1. Zr<sub>3</sub>Pt<sub>4</sub>Si<sub>4</sub> in Immm, neutral B in an interstitial position (B<sub>i</sub>), 33 atoms per supercell, pure elements as reference: hybrid DFT (HSE06) (remark: doubtful: it includes the strain energy of another functional's geometry) defect formation energy 2.35 eV
2. HfZr<sub>2</sub>MoC<sub>4</sub> in P-1, Ge replacing C (Ge<sub>C</sub>) (next to 2 Hf, 1 Mo and 3 Zr), on 1 of 16 sublattice sites: optB88-vdW (remark: doubtful: it includes the strain energy of another functional's geometry) substitution energy 3.52 eV
3. Ni<sub>3</sub>Sn<sub>2</sub>Bi in Cmcm: PBEsol+DMFT maximum PM-phase persistent d-shell moment 0.060 Bohr magnetons, largest instantaneous d-shell magnetic moment 0.968 Bohr magnetons, quasiparticle mass enhancement 1/Z 1.250
4. SrMg<sub>2</sub>Y in P4/mmm, (110) facet, 11.1 Å thick: r2SCAN+SOC vacuum work function 3.25 eV
5. Nb<sub>6</sub>O in C2/m, N replacing O (N<sub>O</sub>), on 1 of 4 sublattice sites: hybrid DFT (HSE06) D(E) averaged from about 0.4 eV below to about 0.4 eV above E<sub>F</sub> 0.528 states/eV per atom
6. PtNi<sub>6</sub>Zn<sub>2</sub> in C2/m, (100) facet, 15.1 Å thick: hybrid DFT (HSE06) theoretical energy gap 0.00 eV
7. BaLaAgS3 in C2/m, neutral Ba-on-La antisite, 36-atom cell, from the pure elements: SevenNet-l3i5 (machine-learned potential) defect formation energy 1.49 eV
8. V<sub>2</sub>Rh<sub>3</sub> in Immm, (001) facet, 6.9 Å thick: HSEsol theoretical energy gap 0.00 eV
9. GaAl4As5 in I-4m2: hybrid DFT (HSE06) theoretical min. direct gap 2.126 eV
10. GeSi3C3Sn in Amm2, As substituting for C (4-fold site), 1 in 12: r2SCAN-L (remark: doubtful: it includes the strain energy of another functional's geometry) substitution energy 1.45 eV
11. AlGa<sub>5</sub>PAs<sub>2</sub>Sb<sub>3</sub> in Cm: hybrid DFT (HSE06) alloy formation enthalpy from the Cm parent compounds Ga<sub>6</sub>PAs<sub>2</sub>Sb<sub>3</sub> and Al<sub>6</sub>PAs<sub>2</sub>Sb<sub>3</sub> 9.519 meV per atom
12. ordered PbS<sub>0.4</sub>Te<sub>0.6</sub> in C2/m, Bi replacing Te (Bi<sub>Te</sub>) (site 1 of 2), on 1 of 9 sublattice sites: DFT-PBEsol substitution energy 1.59 eV
13. Tl<sub>2</sub>ReCl<sub>2</sub>Br<sub>4</sub> in C2/m, (110) facet, 23.0 Å thick: HISS (remark: not the ground state) highest spin moment of any atom 2.188 Bohr magnetons
14. TiMo<sub>3</sub>Se<sub>2</sub>Te<sub>6</sub> in P3m1, Sb replacing Mo (Sb<sub>Mo</sub>) (site 2 of 3), 16.7% Sb substitution: TPSS D(E) averaged from about 0.4 eV below to about 0.4 eV above E<sub>F</sub> 0.354 states/eV per atom
15. HfTi2Cr2N5 in R3m: PBEsol+DMFT maximum PM-phase persistent d-shell moment 2.391 Bohr magnetons, largest instantaneous d-shell magnetic moment 2.744 Bohr magnetons
16. Y<sub>2</sub>Fe<sub>2</sub>CSn<sub>2</sub> in C2/m, (010) facet, 4.1 Å thick: DFT-PBEsol vacuum work function 4.13 eV